{"formula": "ZrTiS4", "sg": "P-3m1, No. 164", "case": "Nb_Zr defect, 1 in every 4 substituted", "xc": "r²SCAN+D3(BJ)", "length of lattice vector a [Å]": 3.502, "c-axis lattice parameter [Å]": 11.53, "⟨d⟩ from the doped site to its 6 NNs [Å]": 2.473, "relative variation of the volume per atom [%]": -2.601}